Calculated properties

1. S5 Se1 Sn3 (P3m1), (0001) biaxial strain, ε_∥ = +1.5%, ε_⊥ = 0: r2SCAN+D3(BJ) mean distance to the nearest neighbour 2.605 Å, shortest distance from Se to its first shell of neighbours 2.685 Å, longest distance from Se to its first shell of neighbours 2.685 Å
2. Ag1 Cu1 F6 (P312): hybrid DFT (HSE06) (remark: doubtful: two programs disagree under PBEsol) mean distance to the nearest neighbour 1.907 Å, shortest distance from F to its first shell of neighbours 1.885 Å, longest distance from F to its first shell of neighbours 2.059 Å
3. C2 Nb1 Ta1 Ti2 (P3m1), fixed TaNbMo2C2 cell: DFT (r2SCAN) mean distance to the nearest neighbour 2.146 Å, mean distance from the Ti site to its 3 nearest neighbours 2.133 Å
4. Rh1 Ru1 Ta2 (P4/mmm), fixed Ta2RhCo cell: DFT (PBEsol) mean distance to the nearest neighbour 2.696 Å, mean distance from the Ru site to its 12 nearest neighbours 2.725 Å
5. Bi1 Cd1 Sb1 Te1 (R3m), fixed CdInSbTe cell: DFT (r2SCAN) mean distance to the nearest neighbour 2.780 Å, mean distance from the Bi site to its 4 nearest neighbours 2.982 Å
6. Cd3 Hg1 Mn2 Te6 (P3m1), fixed Cd3HgZn2Te6 cell: hybrid DFT (HSE06) mean distance to the nearest neighbour 2.770 Å, mean distance from the Mn site to its 4 nearest neighbours 2.748 Å
7. Hg5 Mg2 Se2 Te5 (R3m), fixed Mg2Cd5Se2Te5 cell: DFT (r2SCAN) mean distance to the nearest neighbour 2.749 Å, mean distance from the Hg site to its 4 nearest neighbours 2.798 Å
8. Al2 P1 Sb1 (Pmc2_1), +2.4% strain along [001], no Poisson relaxation: DFT (r2SCAN) mean distance to the nearest neighbour 2.468 Å, shortest distance from P to its first shell of neighbours 2.397 Å, longest distance from P to its first shell of neighbours 2.437 Å